First-principles data

Crystal & Space group & System & Functional & Remark & Result \\
\hline
Ca2ZnC3N6 & C2/m & at 16 GPa & N12 & without LO-TO splitting & highest phonon wavenumber at q = 0 (without LO–TO splitting) 2265 cm^-1 \\
La$_{2}$AgSi & Fm$\bar{3}$m, no. 225 & - & PET-OMAD-S (machine-learned potential) & without LO-TO splitting & highest phonon wavenumber at q = 0 (without LO–TO splitting) 185 cm^-1 \\
MgTiZnGa & Pmmm & - & rVV10 & - & calculated energy gap 0.00 eV \\
R-Nb$_{2}$O$_{5}$ & - & -3% uniaxial strain along [001] & PBEsol & doubtful & min. optical phonon freq. at Γ (imag. as negative) -75.89 cm^-1 \\
AgNi5 & Pmmm & - & optB88-vdW & - & calculated energy gap 0.00 eV \\
Zr$_{4}$SiC$_{2}$P & P$\bar{6}$m2, no. 187 & - & PBEsol & - & density of states N(E) averaged over approximately E$_{F}$ ± 0.2 eV 0.356 states/eV per atom; G$_{VRH}$ 110.3 GPa; polycrystalline Young's modulus (Hill) 272.3 GPa; elastic stiffness c11 288.0 GPa; elastic stiffness c12 91.99 GPa; elastic stiffness c13 118.6 GPa \\
W$_{3}$TiC$_{4}$ & Amm2, no. 38 & - & HSE06 & - & calculated energy gap 0.00 eV \\
Cd$_{2}$HgSTe$_{2}$ & Cm, no. 8 & - & r2SCAN0+SOC & - & calculated lowest direct band-gap energy E$_{dir}$ 1.542 eV \\
V$_{4}$Ga$_{2}$CN & P$\bar{3}$m1, no. 164 & - & HSE12s & doubtful: the average over energy may be far from the value at the Fermi level itself, and can even change the other way & density of states N(E) averaged over approximately E$_{F}$ ± 0.2 eV 0.406 states/eV per atom \\
Y2NBi & P4/nmm & - & r2SCAN & - & density of states N(E) averaged over approximately E$_{F}$ ± 0.2 eV 0.068 states/eV per atom; G$_{VRH}$ 27.19 GPa; polycrystalline Young's modulus (Hill) 72.90 GPa; elastic stiffness c11 121.4 GPa; elastic stiffness c12 114.0 GPa; elastic stiffness c13 24.47 GPa \\
W2IrRu & I4/mmm & - & PBEsol+DMFT & - & largest persistent d-electron local moment in the paramagnet 0.084 Bohr magnetons; largest instantaneous d-shell magnetic moment 1.518 Bohr magnetons; quasiparticle mass enhancement 1.050 \\
TiAgAl$_{5}$ & P4/mmm, no. 123 & - & EAM (force field) & - & elastic stiffness c44 33.65 GPa; Poisson's ratio (Voigt–Reuss–Hill average) 0.362; polycrystalline longitudinal elastic wave velocity v$_{l}$ 5.676 km s⁻¹; aggregate shear-wave velocity V$_{S}$ 2.638 km s⁻¹; Θ$_{D}$ (elastic) 334.5 K \\
CoRh$_{2}$Zn & P4/mmm, no. 123 & - & HSE06 & - & calculated energy gap 0.00 eV \\
Ni$_{2}$AgSn$_{2}$ & P3m1, no. 156 & - & PBEsol & - & density of states N(E) averaged over approximately E$_{F}$ ± 0.2 eV 0.360 states/eV per atom; G$_{VRH}$ 50.01 GPa; polycrystalline Young's modulus (Hill) 132.4 GPa; elastic stiffness c11 194.8 GPa; elastic stiffness c12 110.8 GPa; elastic stiffness c13 75.22 GPa \\
Rb$_{3}$CO$_{3}$F & P6$_{3}$/m, no. 176 & - & HSE06 & - & frequency of the highest optical mode at Γ in the computed cell 1447 cm^-1 \\
NaBiTe2 & R-3m & - & PBEsol & - & static k value 38.8 \\